Computed values

Q: What does r2SCAN+rVV10 give for C₂₄H₃₀N₆O₆S₄ (P-1)?
A: The 2p orbital population per N atom (occupied states) is 4.2, the N 2p-band center vs. VBM (occupied states) is -6.02 eV, the 3p orbital population per S atom (occupied states) is 2.6 and the S 3p-band center vs. VBM (occupied states) is -4.63 eV.